In<sub>2</sub>ScCl<sub>4</sub>F [No. 123]
functional: r2SCAN+rVV10 with independent particles and HSE06's gap, where absorption reaches 1 per μm
photon energy at which absorption reaches 1 per μm: 2.68 eV

bismuth platinum chloride BiPtCl [No. 129]
functional: r2SCAN+rVV10
volume: 23 Å³ per atom

Li7Mg4N5 [R3m]
functional: HSE06
calculated band gap: 2.1 eV

zirconium nickel phosphide Zr<sub>2</sub>NiP<sub>2</sub> [No. 194]
functional: r²SCAN
width of the hyperbolic range of photon energy: 0.00 eV
chroma C*: 12
lightness L*: 79
redness a*: -7
yellowness b*: 10
least plasma energy over polarisations: 2.31 eV

PbGeBr2Cl2 [Pm]
functional: r2SCAN+rVV10
static dielectric constant: 15

wurtzite-stannite ZnCu<sub>2</sub>SiS<sub>4</sub>
functional: an independent-particle absorption spectrum (r2SCAN, shifted to HSE06's gap)
birefringence at 589 nm: 0.091
refractive index at 589 nm: 2.62
calculated height of the onset of absorption above the band gap: 0.27 eV

KICl<sub>2</sub> [No. 166]
functional: r²SCAN
calculated Kane energy of the transition across the least direct gap: 0.00 eV

NaGeTaO<sub>5</sub> [No. 15]
functional: HSE06
calculated band gap: 5.2 eV

cesium yttrium copper bromide Cs<sub>2</sub>YCuBr<sub>6</sub> [No. 225]
functional: r²SCAN
static dielectric constant: 19

SmB2C2 [No. 127]
functional: PBEsol
rise of pressure for each kelvin at fixed volume and 300 K by PBEsol: 2.78 MPa/K
absolute value of the mean linear thermal expansion at 300 K by PBEsol: 5.9 10⁻⁶/K

calcium cadmium indium telluride Ca<sub>4</sub>Cd<sub>2</sub>In<sub>2</sub>Te [No. 139], wavelength: 800, thickness: 10
functional: PBE
chroma C*: 5
share of sunlight that a flat surface absorbs: 34 %
share of daylight that a film 10 nm thick passes: 36 %
width of the hyperbolic range of photon energy: 0.44 eV

CaAgBi [Pnma]
functional: a learned potential, at 300 K with vibrations, on a structure that the potential relaxed and DFT didn't
volume at 300 K with vibrations by a learned potential: 26.33 Å³ per atom